Computed values

Compound & Symmetry & System & Theory & Remark & Result \\
\hline
I adsorbed on clean Si(100)-p(2×2) with tilted dimers, 3.4 atoms/nm² & - & reaction HI(g) → I(surface) + 1/2 H2(g), surface area of 1.18 nm² per cell & RPBE//r²SCAN+rVV10 & r2SCAN+rVV10 missed its lab check on metals & average ΔE of reaction over the coverage range from zero to the present coverage -1.48 eV \\
H/Si$_{0.5}$Ge$_{0.5}$(100)-(2×1) at a coverage of one H on each dimer atom & - & etch step (*Si)Ge(OH)3 + H2O(g) + H2O(g) → *SiH + Ge(OH)4(g) + H2O(g) (H2O breaking the last Ge-Si back bond, with a second H2O as the proton's relay; once the site has reacted with 2 H2O), Ge site, reactant r(Ge-O) = 1.78, 1.79, 1.80 Å and r(Ge-Si) = 2.39 Å, rupture of the 2.39 Å bond, A$_{cell}$ = 1.22 nm² & HSE06-D3(BJ)//r²SCAN+rVV10 with a ωB97M-V cluster correction & r2SCAN+rVV10 missed its lab check on barriers; a lower path may exist; one random arrangement of the alloy & intrinsic activation barrier (referenced to the adsorbed reactants) 2.08 eV; E(TS) − E(separated reactants) 1.08 eV; overall energy barrier (largest increase from any state to a subsequent one, including desorption) 2.08 eV \\
otherwise clean Si0.25Ge0.75(001)-2×1 & - & band of the bend of SiH bonded to two Ge and Si (the lower in wavenumber of 2 such; one mode per cell) at the reacting site before the step Cl* + H* → HCl(g) (at neighbouring atoms of two dimers in one row (Si-Cl and Si-H)), in-plane cell area of 2.5 nm² & r²SCAN+rVV10 & not checked against measurements & infrared intensity per cell for polarization perpendicular to the surface 0.0 km/mol \\
a-In–Ga–Zn–O with cation ratio In:Ga:Zn = 2:1:3 & - & Zn atom (neighbours O at 1.99, 2.01 and 2.06 Å; H at 1.56 Å; nearest metal Zn at 3.03 Å; 1.56 Å from the defect) at an O vacancy holding two H (charge 0; as two H on metals; the missing O was bonded to 3 In and 1 Zn; nearest metals In at 2.0 Å, In at 2.1 Å, Zn at 2.5 Å, In at 2.6 Å and Zn at 3.2 Å) & HSE06 on r²SCAN geometries & such values missed their lab check; a learned potential made the glass & ⁶⁷Zn quadrupole coupling constant (C_Q) -25.1 MHz; η (EFG) 0.81 \\
C-type (bixbyite) In$_{2}$O$_{3}$(111) without adsorbates & - & C atom (bonded to 3 H and N; C-N 1.46 Å; one of 5 alike) of intact adsorbed HfCp(NMe2)3, surface coverage 0.56 nm⁻² & r²SCAN ΔSCF on r²SCAN+rVV10 geometries & not checked against measurements; at best metastable, as a reacted form is lower & C 1s core-level shift relative to C bonded to 3 H and one N in gas-phase CpHf(NMe2)3 0.31 eV; initial-state C 1s CLS (ref.: C bonded to 3 H and N in gas-phase HfCp(NMe2)3) 1.48 eV; C 1s final-state shift with respect to C bonded to 3 H and N in the free HfCp(NMe2)3 molecule -1.17 eV \\
adsorbate-free Ta(110) & - & O atom (bonded to 3 Ta of the surface) of adsorbed atomic O, surface coverage 0.81 nm⁻² & RPBE ΔSCF on r²SCAN+rVV10 geometries & - & binding energy of the O 1s photoemission line (zero at the Fermi level, calibrated using one measured line) 530.63 eV \\
m-zirconium(IV) oxide & - & F$_{\mathrm{O}}$-Si$_{\mathrm{Zr}}$ complex, charge 0, spin 1/2, on the O site with 4 Zr at a mean 2.21 Å, about C1 symmetry, nucleus: O with 1 Si at 1.66 Å and 2 Zr at 2.13 to 2.22 Å, 1.66 Å from the atom with the most spin & DD-PBE0 on HSE06 geometries & this charge is never the stable one & isotropic hyperfine interaction with the oxygen-17 nucleus -61.6 MHz; uniaxial hyperfine constant b of the oxygen-17 nucleus (A∥ = a + 2b) -8.68 MHz; ¹⁷O NQCC -3.19 MHz; ∫(ρ↑ − ρ↓) dV over the atom's Voronoi cell 0.053 electrons \\
freestanding 6-cation-layer (100) slab cleaved from bulk C2/m β-Ga$_{2}$O$_{3}$ & - & 2×1 surface cell of 35 Å² with 1 In on Ga sites in the outermost cation layer, unterminated, Miller indices referred to a 12.2 × 3.0 × 5.8 Å cell & LDA on r²SCAN+rVV10 geometries & not checked against measurements & solution energy (taking up bixbyite In2O3 and giving off β-Ga2O3) -0.101 eV per In; ΔE$_{vac}$(doped) − ΔE$_{vac}$(undoped) with ΔE$_{vac}$ taken as dopant-side face minus far face -0.25 eV \\
gas-phase adduct of SiH$_{3}$N(CH$_{3}$)$_{2}$ with CH$_{3}$C(O)OH preceding protonolysis to SiH$_{3}$OC(CH$_{3}$)(O) and HN(CH$_{3}$)$_{2}$ & - & multiplicity: singlet & ωB97X-D3(BJ) & - & d(H–N) for the bond formed by the reaction 1.76 Å; hydrogen-nitrogen bond order from Mayer analysis for the bond that the reaction forms 0.11 \\
Gd:HfO$_{2}$ in the antipolar Pbca phase, 6.25 cation% Gd, with compensating V_O on 1.56% of O sites & - & lattice-matched to the polar phase's (001) plane under +1% biaxial strain, own minimum-energy orientation, cation disorder from a single Hf$_{30}$Gd$_{2}$O$_{63}$ SQS & r²SCAN+rVV10 & not checked against measurements & ΔE relative to the polar Pca2_1 film -18.5 meV per formula unit \\
m-hafnium(IV) oxide & - & Nb$_{\mathrm{Hf}}$-Zr$_{\mathrm{Hf}}$ complex, charge -1, spin 1, about C1 symmetry, nucleus: Nb with 7 O at 2.11 to 2.28 Å, part of the defect and with the most spin & r²SCAN on HSE06 geometries & - & ∫(ρ↑ − ρ↓) dV over the atom's Voronoi cell 1.428 electrons \\
zinc-blende ZnSe & F$\bar{4}$3m, cubic & Ag$_{\mathrm{Zn}}$ defect, lowest-energy structure taken separately for each charge & DD-r²SCAN & not checked against measurements & principal value of the isotropic elastic dipole tensor, P, for q = -1 and E$_{F}$ = E$_{VBM}$ (positive = expansive) 3.0 eV \\
wurtzite gallium mononitride & P6$_{3}$mc, hexagonal & F$_{\mathrm{N}}$-Ge$_{\mathrm{Ga}}$ complex, net magnetization 0 μB (q = +3), 1 μB (q = +2) & HISS & one charge is never the lowest (negative U); the pair isn't bound at some charges; such values missed their lab check & reorganization energy in charge state +3, from the optimized geometry of charge state +2 1.57 eV \\
the reaction RhCl(PF3)2* + B* → Rh(PF3)2* + BCl* on Rh(111) precovered with 23.5 B per nm² & - & 1.57 nm² cell & optB88-vdW//rev-vdW-DF2 & the same calculation in rev-vdW-DF2 missed its lab check on clean surfaces' barriers; the layer has a lower arrangement that the search missed; the barrier may be far too high, as the path may not begin at the reactant's lowest pose; the surface itself rearranges; the layer rearranges into a higher form than its reference, and a lower one may exist; the search may have missed a lower arrangement of the layer; the clean surface's value is doubtful; the clean surface's cell may differ in width & transition-state energy relative to that on the clean surface, both referenced to the gas phase 0.06 eV \\
β-gallium sesquioxide & - & Hf$_{\mathrm{Ga}}$-O$_{\mathrm{i}}$ complex, lowest-energy structure taken separately for each charge & DD-r²SCAN & not checked against measurements & P$_{min}$ (q = +1, E$_{F}$ at VBM), lowest principal value of the elastic dipole tensor P$_{ij}$ (P > 0 for expansion) 14.9 eV; P$_{2}$ (principal elastic dipole components ordered P$_{1}$ ≤ P$_{2}$ ≤ P$_{3}$, positive = expansive), q = +1, E$_{F}$ = E$_{VBM}$ 18.8 eV; elastic dipole tensor, max. principal value (q = +1, E$_{F}$ at VBM, > 0 for expansion) 22.1 eV \\
molybdenum monophosphide (MoP) & P$\bar{6}$m2, hexagonal & suspended (11$\bar{2}$0)-oriented film, 1.13 nm in thickness,, 7 atomic layers thick, top surface covered by an ordered chlorine overlayer at 5.6 atoms nm⁻², T = 300 K, current ∥ [0001] & PBEsol + non-self-consistent spin-orbit coupling on rescaled r²SCAN geometries & not checked against measurements; functionals differ widely on its moments; the adsorbed atoms are so close that they probably repel and overlap; run without spin, though it may be magnetic & width-normalized ballistic conductance 7.81 G₀/nm; ballistic conductance normalised to cross-sectional area 0.538 ×10¹⁵ S/m²; ballistic conductance per area normalized to the bulk value 0.710; relative conductivity σ/σ$_{bulk}$ (constant-τ approximation, same τ for both) 0.326; G$_{bal}$/G$_{bal}$,clean along the same crystal direction 1.24 \\
Ga and Gd co-doped wurtzite AlN (8.33% and 8.33% of cation sites, respectively) & - & unstressed, one Al$_{40}$Ga$_{4}$Gd$_{4}$N$_{48}$ SQS, uniform polarity inversion across the flat-layer hexagonal state & LDA & not checked against measurements & polarization switching barrier 225.2 meV per formula unit; energy of the switched state referenced to the as-built state, dopants staying on the same sites 3.4 meV per formula unit \\
a-In–Ga–Zn–O with cation ratio In:Ga:Zn = 2:3:1 & - & O atom (neighbours Ga at 1.89 Å (which has 4 O), Ga at 1.97 Å (4 O), In at 2.20 Å (5 O); 1.97 Å from the defect) at an O vacancy (charge +2; the missing O was bonded to 1 In and 2 Ga; nearest metals Ga at 2.0 Å, In at 2.0 Å, Ga at 3.0 Å, Ga at 3.1 Å and Ga at 3.5 Å), broadening of 1 eV, energy axis shifted so the ZnO peak matches experiment & LAK with a full core hole on r²SCAN geometries & such values missed their lab check; a learned potential made the glass & O K-edge XANES onset energy at σ = 0.25 Mb 531.79 eV; normalized first moment of the O K-edge XAS spectrum over 528–548 eV 538.42 eV; energy of the 1st of 4 peaks in the oxygen K-edge X-ray absorption spectrum 533.0 eV; energy of the 2nd of 4 peaks in the O K-edge XANES 536.7 eV; energy of the 3rd of 4 peaks in the O K-edge XAS spectrum 539.9 eV; energy of the 4th of 4 peaks in the oxygen K-edge X-ray absorption spectrum 543.8 eV \\
gas-phase ligand exchange between WOCl$_{4}$ and Ga(CH$_{3}$)$_{3}$ to form WO(CH$_{3}$)Cl$_{3}$ and Ga(CH$_{3}$)$_{2}$Cl & - & - & ωB97X-D3(BJ) & - & r_W–C (new bond in product 1) 2.14 Å; MBO(W–C) for the new bond in the first product 1.02; Hirshfeld charge of W in the first product 0.69 e; d(Ga–Cl) of the new bond in the second product 2.17 Å; Mayer bond order of the new Ga-Cl bond in the second product 1.04; Hirshfeld charge on Ga in the second product 0.53 e \\
adlayer of IrCp on Ir(100) & - & in-plane cell area 1.86 nm² & r²SCAN+rVV10//rev-vdW-DF2 & not checked against measurements & average formation energy per adsorbate at a coverage of 0.5 nm⁻², relative to bulk Ir and gas-phase CH$_{4}$ and H$_{2}$ 4.27 eV; average formation energy per adsorbate at a coverage of 1.1 nm⁻², relative to bulk Ir and gas-phase CH$_{4}$ and H$_{2}$ 4.34 eV; average formation energy per adsorbate at a coverage of 1.6 nm⁻², relative to bulk Ir and gas-phase CH$_{4}$ and H$_{2}$ 4.40 eV; average formation energy per adsorbate at a coverage of 2.1 nm⁻², relative to bulk Ir and gas-phase CH$_{4}$ and H$_{2}$ 4.43 eV; average formation energy per adsorbate at a coverage of 2.7 nm⁻², relative to bulk Ir and gas-phase CH$_{4}$ and H$_{2}$ 4.49 eV; average formation energy per adsorbate at a coverage of 3.2 nm⁻², relative to bulk Ir and gas-phase CH$_{4}$ and H$_{2}$ 4.74 eV \\
single Si vacancy in the near-interface region of Si$_{2}$N$_{2}$O on (001)-oriented Si & - & 9.0 Å into Si from interface 2, 4-fold Si-coordinated site & HISS & one site in one model; shallow levels aren't counted; a nearby site is lower; a lower state of another sort isn't counted; the defect moves or rebonds away from this site; a broken-symmetry spin state & stable charge state q for E$_{F}$ = E$_{V}$ (Si) 2 e; stable charge state at the Si CBM -2 e \\
sellaite (magnesium difluoride) & - & Fe$_{\mathrm{i}}$ defect, growth conditions chosen to minimise the dopant's formation energy, Fe chemical potential 0 eV referenced to the element & r²SCAN with HSE06 band edges & a lower state may be missing; an unsure finite-size correction; not checked against measurements & formation energy in the +3 charge state with the Fermi level at the valence band maximum -9.02 eV; formation energy in the +2 charge state with the Fermi level at the valence band maximum -6.41 eV; ΔH$_{f}$ (E$_{F}$ = E$_{VBM}$ + E$_{g}$/2) 3.06 eV \\
amorphous Ga-Zn oxide (Ga:Zn = 1:1) & - & O atom (bonded to 2 Ga and 1 Zn; 2.75 Å from the defect) at interstitial H (charge +1; as a hydroxyl; nearest metals Zn at 2.2 Å, Ga at 2.3 Å, Zn at 2.4 Å, Zn at 2.6 Å and Ga at 2.6 Å) & LAK on r²SCAN geometries & such values missed their lab check; a learned potential made the glass & nuclear quadrupole coupling constant C_Q of ¹⁷O 4.64 MHz \\
MFM capacitor at V = 0 (film: Pca21 ZrO$_{2}$ (001), both electrodes: TiN (111) with Ti termination) & - & 8 cation planes thick, rock-salt TiN strained to fit the film, abrupt single-domain model, polarization counted from cubic fluorite, with 1/2 H added for each outermost cation at its top interface, polarized away from the top interface & r²SCAN+rVV10 & not checked against measurements & out-of-plane lattice strain in the center of the film relative to bulk under the same in-plane strain 0.1 %; mean bulk cation–anion polar displacement along the out-of-plane direction 0.29 Å \\